Crystal & System & Theory & Remark & Result \\
\hline
bare TiN(100) & reaction [CH3O3S]* + MoO2Cl2 → Cl* + [CH3O3S]MoO2Cl* at a full inhibitor layer of methanesulfonic acid (bound by MeSO3H → CH3SO3* + ½ H2; 5.6 per nm²), 1.78 nm² cell, gas at 10 Pa & transition-state theory on optB88-vdW//r2SCAN+rVV10 & not checked against measurements; from a constrained structure, not a true saddle; its electronic state is in doubt; with estimated vibrations & Arrhenius activation energy Ea with the adsorbed state as initial state, T = 400 °C 4.61 eV; common logarithm of the forward reaction rate coefficient (per second, from the adsorbed state) at 400 °C -23.9 \\
hydrogen-passivated Si₀.₅Ge₀.₅(100)-(2×1) surface with a single H on every dimer atom & reaction Ge-H* + MoOCl4 → Ge-MoOCl3* + HCl, surface cell area 1.22 nm², p = 10 Pa & transition-state theory on rev-vdW-DF2//r2SCAN+rVV10 & this method missed its lab check on sticking probabilities; an electron probably moves on adsorption; one random arrangement of the alloy; with estimated vibrations & Arrhenius activation energy Ea with the adsorbed state as initial state, T = 250 °C 0.82 eV; common logarithm of the forward reaction rate coefficient (per second, from the adsorbed state) at 250 °C 5.2 \\
hydroxylated m-HfO₂(1̄11) (2.3 terminal OH/nm², 2.3 bridging OH/nm²) & reaction O-H* + Ru(EtCp)2 → O-Ru(EtCp)* + EtCpH (Ru(EtCp)2 = bis(ethylcyclopentadienyl)ruthenium), surface cell area 1.31 nm², p = 10 Pa & transition-state theory on r2SCAN+rVV10 & this method missed its lab check on sticking probabilities & Arrhenius activation energy Ea with the adsorbed state as initial state, T = 250 °C 1.92 eV; log10 A (s⁻¹), reaction from the adsorbed state, 250 °C 12.7; common logarithm of the forward reaction rate coefficient (per second, from the adsorbed state) at 250 °C -5.8; log10 of the backward rate constant (s⁻¹) at 250 °C 8.7; decadic logarithm of the reaction probability per incident molecule at 250 °C -14.6 \\
amorphous SiO2 with 4.1 OH per nm² & reaction O-H* + Ir(MeCp)(chd) → O-Ir(chd)* + MeCpH (Ir(MeCp)(chd) = (1,3-cyclohexadiene)(methylcyclopentadienyl)iridium), 1.45 nm² cell, gas at 10 Pa & transition-state theory on rev-vdW-DF2//r2SCAN+rVV10 & this method missed its lab check on sticking probabilities; a lower path may exist; one patch of a glass that a learned potential made; the slab has a lower form & Arrhenius activation energy Ea with the adsorbed state as initial state, T = 250 °C 1.64 eV; common logarithm of the forward reaction rate coefficient (per second, from the adsorbed state) at 250 °C -2.6; log10 of the backward rate constant (s⁻¹) at 250 °C 3.3; decadic logarithm of the reaction probability per incident molecule at 250 °C -12.0 \\
bare (0001) face of ruthenium & reaction C3H8ClSi* + H2O → SiMe3Cl + OH* at a full inhibitor layer of chlorotrimethylsilane (bound by SiMe3Cl → SiC3H8Cl* + ½ H2; 2.5 per nm²), surface cell area 1.57 nm², p = 10 Pa & transition-state theory on rev-vdW-DF2//r2SCAN+rVV10 & r2SCAN+rVV10 missed its lab check on layers' densities and losses; a barrierless path may exist; a higher saddle may lie on the way; includes a rearrangement of the surface; other bonds change too; some of the layer's molecules broke further as it was packed & Arrhenius activation energy Ea with the adsorbed state as initial state, T = 250 °C 0.31 eV; common logarithm of the forward reaction rate coefficient (per second, from the adsorbed state) at 250 °C 9.5 \\
bare W(110) & reaction HfCp(NMe2)3 → C11H22HfN3* + H* (by C-H scission; HfCp(NMe2)3 = (cyclopentadienyl)tris(dimethylamido)hafnium) at a full inhibitor layer of butanethiol (bound by BuSH → C4H9S* + ½ H2; 6.1 per nm²), less one molecule per cell,, 1.48 nm² cell, gas at 10 Pa & transition-state theory on rev-vdW-DF2//r2SCAN+rVV10 & not checked against measurements; from a constrained structure, not a true saddle; the reference layer relaxed to a lower form; with estimated vibrations & Arrhenius activation energy Ea with the adsorbed state as initial state, T = 250 °C 5.23 eV; common logarithm of the forward reaction rate coefficient (per second, from the adsorbed state) at 250 °C -42.2; decadic logarithm of the reaction probability per incident molecule at 250 °C -57.1 \\
disordered RuO2 layer on Ru(0001), with 3.8 OH per nm² (a model of ruthenium's native oxide), carrying the product of O-H* + RuO4 → O-RuO3(OH)* & reaction RuO3(OH)* + H2 → (RuO3(OH)·H2)* (with its H-H bond parted), 1.57 nm² cell, gas at 10 Pa & transition-state theory on optB88-vdW//r2SCAN+rVV10 & not checked against measurements; its electronic state is in doubt; one patch of a glass that a learned potential made; the reference surface relaxed to a lower form; the surface rearranged as it relaxed & Arrhenius activation energy Ea with the adsorbed state as initial state, T = 250 °C 0.86 eV; common logarithm of the forward reaction rate coefficient (per second, from the adsorbed state) at 250 °C 4.3; log10 of the backward rate constant (s⁻¹) at 250 °C -9.9; decadic logarithm of the reaction probability per incident molecule at 250 °C -11.8 \\
bare (111) face of copper & reaction [C4H9S]* + AlEt3 → Et* + [C4H9S]AlEt2 (AlEt3 = triethylaluminium) at a full inhibitor layer of butanethiol (bound by BuSH → C4H9S* + ½ H2; 6.1 per nm²), surface cell area 1.48 nm², p = 10 Pa & transition-state theory on optB88-vdW//r2SCAN+rVV10 & not checked against measurements; a higher saddle may lie on the way; a surface atom is drawn up, over an unknown barrier; an inhibitor lifts off the surface, over an unknown barrier; an unconfirmed saddle; with estimated vibrations & Arrhenius activation energy Ea with the adsorbed state as initial state, T = 250 °C 1.62 eV; common logarithm of the forward reaction rate coefficient (per second, from the adsorbed state) at 250 °C -3.1; log10 of the backward rate constant (s⁻¹) at 250 °C 9.5; decadic logarithm of the reaction probability per incident molecule at 250 °C -16.1 \\